Simulation summary

When cesium gold iodide (Cs2AuI) (space group Fm-3m) (gap: G0W0, wavelength: 589, thickness: 500) is calculated with G₀W₀@r2SCAN, the computed G0W0 band gap used for the scissor correction of the spectrum is 4.92 eV.